First-principles data

We ran SG4 on a (0 1 0)-oriented surface of Zr2Ti3RuN6 (C2/m) (thickness t = 9.2 Å) and found that its mean density of states in a window of roughly ±0.2 eV centred on EF is 0.719 states/eV per atom.

When La3Rh2In3 (P-62m) is calculated with r2SCAN+SOC, the mean density of states in a window of roughly ±0.2 eV centred on EF is 0.681 states/eV per atom.

When the (10-10) surface of CaPd2Sn (P63/mmc) (3.9 Å film) is calculated with DFT-r2SCAN (remark: doubtful), the mean density of states in a window of roughly ±0.2 eV centred on EF is 0.589 states/eV per atom.

We ran DFT-HSE06 on the (010) surface of Pd13Sn2 (P-1) (11.9 Å film) and found that its mean density of states in a window of roughly ±0.2 eV centred on EF is 0.605 states/eV per atom.

We ran r2SCAN+rVV10+SOC on a sheet of ScSe5 (Cmcm) (2 layers) (remark: doubtful) and found that its mean density of states in a window of roughly ±0.2 eV centred on EF is 0.301 states/eV per atom.

We ran DFT-HSE06 on a (1 0 0)-oriented surface of VIr8Ni2 (C2/m) (thickness t = 13.0 Å) and found that its mean density of states in a window of roughly ±0.2 eV centred on EF is 0.690 states/eV per atom.

We ran HISS on a (11-20)-oriented surface of YCuP (P-6m2) (thickness t = 5.8 Å) and found that its mean density of states in a window of roughly ±0.2 eV centred on EF is 0.353 states/eV per atom.

We ran DFT-HSE06 on a (11-20)-oriented surface of ordered MnAs0.5Sb0.5 (P-6m2) (thickness t = 7.5 Å) and found that its mean density of states in a window of roughly ±0.2 eV centred on EF is 0.248 states/eV per atom, its electron spin polarization in an energy window around EF is 98.77 % and its maximum local spin moment is 4.254 μB.

We ran vdW-DF-cx on Ag2Cu3 (I4/mmm) and found that its mean density of states in a window of roughly ±0.2 eV centred on EF is 0.288 states/eV per atom.

When the (001) surface of RuRh5Al6 (Immm) (18.9 Å film) is calculated with DFT-HSE06, the mean density of states in a window of roughly ±0.2 eV centred on EF is 0.206 states/eV per atom.

We ran DFT-r2SCAN on a (1 0 0)-oriented surface of W2RuNi (I4/mmm) (thickness t = 5.7 Å) and found that its mean density of states in a window of roughly ±0.2 eV centred on EF is 0.879 states/eV per atom.

We ran MS-B86bl on a (1 1 0)-oriented surface of InSn2Se4 (I-42d) (thickness t = 3.5 Å) and found that its mean density of states in a window of roughly ±0.2 eV centred on EF is 0.383 states/eV per atom.